Formula; Space group; Theory; Remark; Energy of mixing from NbS2 and TaS2 in the P42/mnm structure [meV/atom]
orthorhombic ordered Ta₀.₇₅Nb₀.₂₅S₂; Immm; PBEsol; doubtful: the cell and its end members may not have kept one structure; -2.554